Computed values

A C atom (in C4H11HfO3; bonded to 2 H, O and C; one of 2 alike) of the adsorbed product of the step O-Hf(OEt)3* + H2O → O-Hf(OH)(OEt)2* + EtOH (earlier: Hf(OEt)4 monomer binds at O-H and loses OEt as EtOH) on α-cristobalite SiO₂(101) surface with 4.9 single silanol groups per nm² (θ = 0.61 nm⁻²) was studied in PBEsol ΔSCF on r²SCAN+rVV10 geometries (remark: its lab check passed, but had no case like this; the product may have lower forms), where its C 1s binding energy (referenced to the vacuum level of the adsorbate-free surface, calibrated to one measured line) equals 291.73 eV.